DFT results

Hf4S7Te (space group No. 6) was studied in DFT-LDA, where its electronic density of states near the Fermi level (within about 0.4 eV) equals 0.156 states/eV per atom.
Within r2SCAN meta-GGA, Ag2TaAsO6 (space group P-1) is found to have a length of lattice vector a of 6.461 Å, a unit cell dimension b of 6.680 Å, a c of 7.412 Å, a theoretical density of 6.524 g/cm3 and a mean distance to the closest neighbouring atom of 1.842 Å.